Calculated properties

According to r²SCAN, averaged at 300 K, Cd5Se4I2 (Pm, no. 6) has a ⟨m_h*⟩ of 1.99 m₀. At the r²SCAN+rVV10, at 0 K, by one route level, K2OsO2(OH)4 (I4/mmm) shows a P_s of 0.0 μC/cm2. According to r²SCAN+D4, LaTeCl (P4/nmm, no. 129) has a lowest optical phonon frequency of 62 1/cm, a highest optical phonon frequency for q → 0 including the nonanalytic term of 244 1/cm, a total bandwidth of hyperbolic dispersion of 113 1/cm and a wavenumber of the lowest infrared-active vibration of 97 1/cm. At the DFT-LDA level, PdAu2Cd (P4/mmm, no. 123) shows an E_form of -0.29 eV atom⁻¹. At the r²SCAN+rVV10 level, TlCl (Pm-3m, no. 221) shows a maximum eigenvalue of the hole effective-mass tensor of 0.46 m₀, a vertical energy spacing from the valence band edge to the next band below of 1.33 eV, a minimum energy separation to the next conduction band for states near the CBM of 4.41 eV, a smallest energy separation to the next band among states near the valence band maximum of 1.23 eV, a mean effective mass m* of the heavier charge carrier of 0.46 m₀ and a ratio of the larger to the smaller of the average electron and hole effective masses of 1.85. As measured, TlCl (Pm-3m) has a hole mass of 0.98 m_e (CsCl structure, along perpendicular, polaron mass, X point). According to r²SCAN, LaIrB (Cmce, no. 64) has a calculated band-gap energy of 0.00 eV. According to r²SCAN+rVV10, SbOF (P212121) has an orientation-averaged dn/dp of 45.06 10⁻³ per GPa, a max. stress optical coefficient (SOC) of 21.9 per TPa, a highest AO figure of merit for longitudinal acoustic waves of 60.8 10⁻¹⁵ s³/kg and a maximum n⁷p²/(ρv) for Brillouin scattering of 720.6 10⁻⁹ m² s/kg. At the r²SCAN level, ScMg2Zr2 (I4/mmm, no. 139) shows an E_form of 0.00 eV atom⁻¹. According to r²SCAN, Ba2BiInS5 (Cmc21, no. 36) has an optical dielectric constant calculated with r2SCAN of 6.27. According to r²SCAN, MnRhZn2 (Fm-3m, no. 225) has a net magnetization of 0.00 μB per atom. According to r²SCAN, K2NaCu3As2 (R-3m) has a mean atomic volume of 23.5 Å³/atom. According to r²SCAN, MgNpO4 (Cmmm, no. 65) has a crystal density of 7.29 g/cm3, an energy above the lowest-energy combination of other phases of -63 meV/atom and a cohesive energy of 5.94 eV atom⁻¹. At the r²SCAN+rVV10 level, K2PtI6 (I4/m) shows a net magnetization of 0.00 μB per atom. At the GGA-PBEsol level, Ni3CdTlS2 (R-3m, no. 166) shows a crystal density of 8.22 g/cm3 and a DOS at E_F of 0.56 per eV per atom. At the r²SCAN level, Mg3Pb (Pm-3m, no. 221) shows a mean atomic volume of 23.1 Å³/atom. According to r²SCAN, SrPdAg4 (P-6m2, no. 187) has a crystal density of 8.30 g/cm3, an energy above the lowest-energy combination of other phases of -19 meV/atom and a DOS at E_F of 0.28 per eV per atom. According to r²SCAN, La4Hf3O12 (R-3, no. 148) has a static relative permittivity of 35.4. At the r²SCAN, of the electrons alone, at long wavelengths level, NaH2S(SeH) (Cc, no. 9) shows an index of refraction (n) of 1.737 and a n_max − n_min of 0.076. According to GGA-PBE, SrAuGe (P-6m2, no. 187) has a net magnetization of 0.00 μB per atom. According to r²SCAN+rVV10, CaBeSi (P63/mmc, no. 194) has a net magnetization of 0.00 μB per atom. According to r²SCAN, Mg2Co3Al2 (I4/mmm, no. 139) has a maximum local magnetic moment of 0.73 μB, a saturation magnetisation μ_0M_s of 0.00 T, a magnitude of the spin polarization at the Fermi level of 0.0 % and an energy by which FM order is favored over the best competing order of -10 meV per magnetic atom. At the r²SCAN+rVV10 level, Y3Se2I2 (R-3m, no. 166) shows an E_form of -1.81 eV atom⁻¹. According to HSE, CuAlO2 (Fd-3m, no. 227) has a calculated smallest valence-to-conduction band separation at the same k-point of 1.74 eV. At the r²SCAN+rVV10 level, BaIn4Sn4 (I4/mmm) shows a net magnetization of 0.00 μB per atom. At the r²SCAN level, TiNb (Pm-3m, no. 221) shows a maximum local magnetic moment of 0.92 μB, a saturation magnetisation μ_0M_s of 0.00 T, a magnitude of the spin polarization at the Fermi level of 0.0 % and an energy by which FM order is favored over the best competing order of -38.4 meV per magnetic atom. At the a switching path (energies and Berry phases in r²SCAN) level, LiBe2BS4 (Pmn21, no. 31) shows an intrinsic coercive electric field E_c of 61.6 MV/cm. According to r²SCAN+U, Tl2NiMnO6 (R3, no. 146) has a crystal density of 9.18 g/cm3 and an energy above the lowest-energy combination of other phases of 38 meV/atom. At the r²SCAN level, LiScB2C2 (P-6m2, no. 187) shows a crystal density of 3.23 g/cm3, a cohesive energy of 6.05 eV atom⁻¹ and a DOS at E_F of 0.179 per eV per atom. According to r²SCAN+rVV10, Nb2OS5 (P-1, no. 2) has a net magnetization of 0.00 μB per atom. According to r²SCAN+rVV10, KLaCdAs2 (Cmc21, no. 36) has a lowest Γ-point optical vibrational wavenumber of 55 1/cm and a highest optical phonon frequency for q → 0 including the nonanalytic term of 204 1/cm. At the GGA-PBEsol level, PdBeSi (F-43m, no. 216) shows an E_form of -0.27 eV atom⁻¹. According to r²SCAN, Zr3NbN4 (Pm-3m, no. 221) has a crystal density of 7.49 g/cm3, a cohesive energy of 7.05 eV atom⁻¹ and a DOS at E_F of 0.39 per eV per atom.